First-principles data

Zr4NbFe5 (P4/mmm, tetragonal) by r2SCAN => log moment slope with log volume 2.47, hydrostatic bulk modulus 141 GPa